{"formula": "Hg2GaBr", "sg": "#11", "xc": "r2SCAN+rVV10", "Drude plasma frequency [eV]": 3.14, "root mean square (RMS) electron velocity on the Fermi surface [×10⁵ m/s]": 8.97, "electrical resistivity times electron MFP [×10⁻¹⁶ Ω m²]": 47.6, "min. plasma freq. [eV]": 1.71, "maximum plasma frequency [eV]": 3.79, "resistivity scaling figure of merit ρλ for the best axis [×10⁻¹⁶ Ω m²]": 35.0}
{"formula": "Sr3Pd2Bi4", "sg": "#12", "xc": "r2SCAN+rVV10", "Drude plasma frequency [eV]": 1.52, "root mean square (RMS) electron velocity on the Fermi surface [×10⁵ m/s]": 3.62, "electrical resistivity times electron MFP [×10⁻¹⁶ Ω m²]": 87.9, "min. plasma freq. [eV]": 0.73, "maximum plasma frequency [eV]": 2.00, "resistivity scaling figure of merit ρλ for the best axis [×10⁻¹⁶ Ω m²]": 55.9}